Computed values

Task: estimate the r2SCAN+rVV10 result for an AbA CaC AbA-stacked WS₂/MoS₂/WS₂ heterotrilayer (sites lettered from the bottom, anions in capitals, strained to a common lattice) (remark: not checked against measurements).
Answer: electron transfer into layer 2 from the underlying layer 1 -0.80 ×10¹² cm⁻² and electron transfer into layer 3 from the underlying layer 2 0.80 ×10¹² cm⁻²